Calculated properties

formula & symmetry & method & electron effective mass for density of states calculations [m_0] & Nc at 300 K [cm^-3] & energy separation between the two lowest conduction bands [eV] & valence-band hole effective mass [m_0] & mh* (DOS) [m_0] & effective density of states at the valence band edge at 300 K [cm^-3] \\
\hline
C₁₀H₁₂Ag₂N₂O₆S₈ & P2₁/c & r2SCAN+rVV10 & 6.6 & 4.3e+20 & 0.00 & 4.3 & 4.6 & 2.5e+20 \\